Q: What does PBE+D3(BJ) give for WMoS4 (R3m) (+3% biaxial strain in the (0001) plane)?
A: The CBM effective mass is 0.59 m0.